First-principles data

LAK on r2SCAN geometries predicts that a Zn atom (bonded to 3 O; 3.89 Å from the defect) at an O vacancy (charge 0; the missing O was bonded to 1 Ga and 3 Zn; nearest metals Zn at 1.6 Å, Zn at 1.7 Å, Ga at 1.8 Å, Zn at 2.3 Å and Zn at 3.5 Å) in amorphous Ga-Zn oxide (Ga:Zn = 1:2) (remark: such values missed their lab check; a learned potential made the glass) has a quadrupole coupling C_Q of ⁶⁷Zn of 47.2 MHz.
LAK on r2SCAN geometries gives a Zn atom (bonded to 5 O; to 4 O without the defect; 2.50 Å from the defect) at interstitial H (charge -1; as a hydroxyl; nearest metals Zn at 2.5 Å, Ga at 2.5 Å, Ga at 2.6 Å, Ga at 2.6 Å and Ga at 2.8 Å) in a-Ga-Zn-O (cation ratio Ga:Zn = 5:1) (remark: such values missed their lab check; a learned potential made the glass; metals trap two of the electrons) a quadrupole coupling C_Q of ⁶⁷Zn of 19.7 MHz.
r²SCAN gives a Zn atom (bonded to 5 O; 3.78 Å from the defect) at an O vacancy holding two H (charge 0; as two H on metals; the missing O was bonded to 4 Zn; nearest metals Zn at 2.0 Å, Zn at 2.1 Å, Zn at 2.4 Å, Zn at 2.8 Å and Zn at 2.9 Å) in amorphous Ga-Zn oxide (Ga:Zn = 1:5) (remark: such values missed their lab check; a learned potential made the glass; includes a lasting rearrangement of the glass) a quadrupole coupling C_Q of ⁶⁷Zn of 25.8 MHz and a field-gradient asymmetry η of 0.56.
LAK on r2SCAN geometries gives a Zn atom (bonded to 4 O at 1.91 to 2.00 Å) in amorphous InGaZnO4 (cooled at 3 K/ps) (defect-free, quenched sample 6) (remark: such values missed their lab check; a learned potential made the glass) a quadrupole coupling C_Q of ⁶⁷Zn of -16.7 MHz.
HSE06 on r2SCAN geometries gives a Zn atom (bonded to 4 O; 3.40 Å from the defect) at interstitial H (charge -1; as a hydroxyl; nearest metals In at 2.6 Å, Zn at 2.7 Å, In at 2.7 Å, Zn at 2.9 Å and Zn at 2.9 Å) in a-In-Zn-O (cation ratio In:Zn = 1:3) (remark: such values missed their lab check; a learned potential made the glass; it may ionize in a larger cell; metals trap two of the electrons, and in HSE06 such forms are almost never as stable as charge +1; includes a lasting rearrangement of the glass) a quadrupole coupling C_Q of ⁶⁷Zn of 21.1 MHz.
HSE06 on r2SCAN geometries gives a Zn atom (bonded to 4 O; 2.97 Å from the defect) at interstitial H (charge +1; as a hydroxyl; nearest metals Zn at 2.3 Å, Zn at 2.4 Å, Zn at 2.6 Å, In at 2.8 Å and Zn at 3.0 Å) in amorphous In-Ga-Zn oxide (In:Ga:Zn = 5:1:3) (remark: such values missed their lab check; a learned potential made the glass) a quadrupole coupling C_Q of ⁶⁷Zn of 26.4 MHz.
LAK on r2SCAN geometries predicts that a Zn atom (bonded to 4 O; 3.86 Å from the defect) at an O vacancy (charge +2; the missing O was bonded to 1 Ga and 3 Zn; nearest metals Zn at 2.1 Å, Zn at 2.3 Å, Ga at 2.9 Å, Zn at 2.9 Å and Zn at 3.4 Å) in amorphous indium gallium zinc oxide with an atomic ratio of In:Ga:Zn = 1:1:2 (remark: such values missed their lab check; a learned potential made the glass) has a quadrupole coupling C_Q of ⁶⁷Zn of 34.6 MHz.
LAK on r2SCAN geometries predicts that a Zn atom (bonded to 4 O and 1 H; to 4 O without the defect; 2.09 Å from the defect) at an O vacancy holding one H (charge -1; as H on metal; the missing O was bonded to 1 In and 2 Zn; nearest metals Zn at 1.2 Å, In at 1.8 Å, Zn at 2.0 Å, Zn at 3.2 Å and Zn at 3.3 Å) in amorphous indium gallium zinc oxide with an atomic ratio of In:Ga:Zn = 2:1:3 (remark: such values missed their lab check; a learned potential made the glass; it may ionize in a larger cell; metals trap two of the electrons, and in HSE06 such forms are almost never as stable as charge +1) has a quadrupole coupling C_Q of ⁶⁷Zn of -20.1 MHz.